First-principles data

| compound | space group | method | calculated VBM–CBM gap [eV] |
|---|---|---|---|
| orthorhombic Ag$_{3}$Pt$_{5}$ | Amm2 | WC | 0.00 |